## body-centered cubic lithium(100) grown on orthorhombic aluminum titanate (011)
r2SCAN+rVV10 results
smallest cross-interface atomic separation: 1.87 angstrom
interface dipole: -0.368 eV

## P63/mmc Sr(10-10) on F-43m InP(111)B
r2SCAN+rVV10 results
smallest cross-interface atomic separation: 2.96 angstrom

## rhombohedral diyttrium carbide (0001) grown on trigonal tellurium(10-10)
r2SCAN+rVV10 results
smallest cross-interface atomic separation: 2.94 angstrom
interface dipole: -0.721 eV

## cubic lanthanum hexaboride (111) grown on tetragonal barium calcium tungstate (101)
r2SCAN+rVV10 results
smallest cross-interface atomic separation: 2.49 angstrom
interface dipole: 3.29 eV